According to r2SCAN, intermetallic Rh2ZnSn [P4/mmm, #123] has a Vzz at the Rh nucleus of -4.10 ×10²¹ V/m², a ηQ(Rh) of 0.56, a Vzz at the Zn nucleus of -2.26 ×10²¹ V/m², a ηQ(Zn) of 0.00, a modulus of the zinc nuclear quadrupole coupling e²Qq/h of 6.66 MHz and a position of the highest-frequency peak in the zinc NQR spectrum of 2.00 MHz.
At the r2SCAN level, intermetallic CaMg2Sn3 [Cmmm, #65] shows a ΔHf of -0.30 eV atom⁻¹.